Simulation summary

| crystal | symmetry | case | measured | method | result |
|---|---|---|---|---|---|
| ordered Hf0.5Zr0.25Ti0.25O2 | C222, no. 21 | - | - | r2SCAN+D3(BJ) | formation energy from the elements -3.6 eV per atom |
| Ga2CS | R3m, no. 160 | - | - | PET-OMAD-S (machine-learned potential) | cell volume per atom 16 Å^3/atom |
| GeSc2Se2Te2 | Imm2 | (100) surface, 11.2 Å film | - | PBEsol | ⟨d_NN⟩ 2.622 angstrom; geometric slab thickness excluding atomic radii 9.566 angstrom; min. internuclear distance 2.525 angstrom |
| MoReS4 | Pm | sheet, 2 layers | - | PBE+D3(BJ) | DOS near E_F (about ±0.2 eV) 0.481 states/eV per atom |
| YPtGa3 | I-4m2 | Zn substituting for Ga (5-fold site), 1 in 15 | - | PBEsol | a 4.054 angstrom; c 10.81 angstrom; mean dopant–neighbour distance over the 5 closest atoms 2.480 angstrom; relative variation of the volume per atom -0.112 % |
| Ta6C2N | P312, no. 149 | neutral N interstitial, 27-atom supercell, elemental reference states | - | PET-MAD-S 1.6 (machine-learned potential) | formation energy -1.2 eV |
| 1T-CrTe2 | - | sheet, 4-layer stack | - | LDA | work function 5.3 eV |
| monoclinic HfO2 | P2_1/c, no. 14 | (010)-oriented surface, 10.4 Å thick film | bulk HfO2 (monoclinic, P21/c): band gap = 5.7 eV | HSE06@PBE | calculated band-gap energy 3.3 eV |
| ordered HfS0.5Se1.5 | P-3m1, no. 164 | sheet, 1L | - | r2SCAN+D3(BJ) | formation energy from the elements -1.6 eV per atom |
| FeIBr | - | sheet | - | LDA | DOS near E_F (about ±0.4 eV) 1.140 states/eV per atom; spin polarization near the Fermi level -77.10 %; maximum local spin moment 3.356 μ_B |
| PbCa2F6 | P-3m1, no. 164 | - | - | PET-MAD-S 1.6+D3(BJ) (machine-learned potential) | cell volume per atom 15 Å^3/atom |
| Ta2O5 | Cmmm, no. 65 | (110)-oriented surface, 11.0 Å thick film | Ta2O5 (phase not stated): electron affinity = 3.3 eV | PBE | electron affinity χ 4.0 eV |